{"compound": "amorphous Sn78Ge22 oxide", "method": "r2SCAN", "remark": "a learned potential made the glass", "static dielectric constant": 13.8}
{"compound": "amorphous Hf45Al30Ta25 oxide", "method": "r2SCAN", "remark": "a learned potential made the glass", "static dielectric constant": 15.5}
{"compound": "a-GaSnZnOx (Ga:Sn:Zn = 72:18:10)", "method": "r2SCAN", "remark": "a learned potential made the glass", "static dielectric constant": 12.5}
{"compound": "a-SnInAlOx (Sn:In:Al = 58:36:6)", "method": "r2SCAN", "remark": "a learned potential made the glass", "static dielectric constant": 15.5}
{"compound": "a-Ge–Te–Se (30 at.% Ge, 55 at.% Te and 15 at.% Se)", "method": "r2SCAN", "remark": "a learned potential made the glass", "static dielectric constant": 19.4}
{"compound": "a-In-Ga-Sn-O (cation ratio In:Ga:Sn = 48:38:14)", "method": "r2SCAN", "remark": "a learned potential made the glass", "static dielectric constant": 15.2}
{"compound": "a-SiAlBOx (Si:Al:B = 68:23:9)", "method": "r2SCAN", "remark": "a learned potential made the glass", "static dielectric constant": 4.44}
{"compound": "amorphous Sn58Al31Ga11 oxide", "method": "r2SCAN", "remark": "a learned potential made the glass", "static dielectric constant": 11.6}
{"compound": "a-ZnGeInGaOx (Zn:Ge:In:Ga = 58:19:13:10)", "method": "r2SCAN", "remark": "a learned potential made the glass", "static dielectric constant": 13.8}
{"compound": "a-ZnWSnOx (Zn:W:Sn = 75:14:11)", "method": "r2SCAN", "remark": "a learned potential made the glass", "static dielectric constant": 16.4}
{"compound": "a-LaZrScOx (La:Zr:Sc = 56:33:11)", "method": "r2SCAN", "remark": "a learned potential made the glass", "static dielectric constant": 23.2}
{"compound": "a-Ge–As–Se (31 at.% Ge, 36 at.% As and 33 at.% Se)", "method": "r2SCAN", "remark": "a learned potential made the glass", "static dielectric constant": 15.2}